First-principles data

[r²SCAN] SnGe₈S₁₂ (No. 149): density = 3.18 g/cm³, cohesive energy = 3.59 eV/atom